First-principles data

At the DFT (r2SCAN) level, fcc Cu(111) with 12.4 O atoms per nm², deposited at random and annealed (mean of 2 samples, 89 Å² surface cell) (remark: some of the deposited atoms didn't stay) shows a mean Cu-O bond length between added atoms and the substrate of 1.90 Å.